DFT results

With DFT (PBEsol), we obtain for Lu<sub>4</sub>Te<sub>3</sub>S<sub>3</sub> (Pm) (remark: doubtful: the cell and its end members may not have kept one structure) an energy of mixing from Lu2Te3 and Lu2S3 in the P21/m structure of 27.46 meV/atom.

With vdW-DF2, we obtain for Lu<sub>4</sub>TeS<sub>5</sub> (Pm) an energy of mixing from Lu2Te3 and Lu2S3 in the P21/m structure of 17.55 meV/atom.